{"formula": "SrMgCdP2", "sg": "P21/c", "xc": "DFT (PBEsol)", "volume [Å³ per atom]": 23}
{"formula": "Sc6Ta3C8Br", "sg": "P-3m1", "xc": "r2SCAN meta-GGA", "ρ_calc [g cm⁻³]": 7.08, "signed distance to the hull of all other phases (positive above) [meV atom⁻¹]": 37, "cohesive energy per atom [eV per atom]": 7.00, "N(E_F) [per eV per atom]": 0.09}
{"formula": "Hf26O49Se3", "sg": "P1", "xc": "r2SCAN meta-GGA", "ρ_calc [g cm⁻³]": 9.94, "signed distance to the hull of all other phases (positive above) [meV atom⁻¹]": 43, "cohesive energy per atom [eV per atom]": 7.63}
{"formula": "TiTaO4", "sg": "I41md", "xc": "r2SCAN meta-GGA", "shear modulus μ [GPa]": 100, "modulus of elasticity in tension [GPa]": 261}
{"formula": "Ti2MoHg", "sg": "P4/mmm", "xc": "r²SCAN+rVV10", "magnetization M [μB/atom]": 0.0}
{"formula": "Th2Cr2C3(111) surface", "sg": "C2/m", "case": "spin-paired calculation", "xc": "DFT (PBEsol)", "vacuum work function [eV]": 3.4}
{"formula": "PbLu2UO8", "sg": "I-4m2", "xc": "HSE06 hybrid DFT", "calculated direct gap E_g^dir [eV]": 1.55, "ρ_calc [g cm⁻³]": 10.62, "signed distance to the hull of all other phases (positive above) [meV atom⁻¹]": 108}
{"formula": "Sn28O41Se", "sg": "P1", "xc": "rev-vdW-DF2", "volume [Å³ per atom]": 18}
{"formula": "HfCd", "sg": "P4/nmm", "case": "(001) surface", "xc": "r2SCAN meta-GGA", "vacuum work function [eV]": 3.5}
{"formula": "Re16C5N3", "sg": "P-6m2", "xc": "r2SCAN meta-GGA", "ρ_calc [g cm⁻³]": 18.59, "signed distance to the hull of all other phases (positive above) [meV atom⁻¹]": 5, "cohesive energy per atom [eV per atom]": 7.19, "N(E_F) [per eV per atom]": 0.26}
{"formula": "Sn5Sb2Te2", "sg": "P-3m1", "xc": "r²SCAN+rVV10", "magnetization M [μB/atom]": 0.0}
{"formula": "CsLu2CuTeSe3", "sg": "Cmc21", "xc": "r²SCAN+rVV10", "B_0 [GPa]": 50}
{"formula": "V2TeO7", "sg": "P212121", "xc": "r2SCAN meta-GGA", "ΔH_f [eV per atom]": -2.0}
{"formula": "Sn2(AsO4)(PO4)(OH)2·2H2O", "sg": "P1", "xc": "r2SCAN meta-GGA", "shear modulus μ [GPa]": 39, "modulus of elasticity in tension [GPa]": 89}
{"formula": "La3Ni2RuAl3(20-21) surface", "sg": "P-62m", "case": "spin-paired calculation", "xc": "r2SCAN meta-GGA", "surface energy γ [J m⁻²]": 1.1}
{"formula": "AgAu2Sc2InO6", "sg": "C2/m", "xc": "HSE06 hybrid DFT", "calculated energy band gap [eV]": 2.1}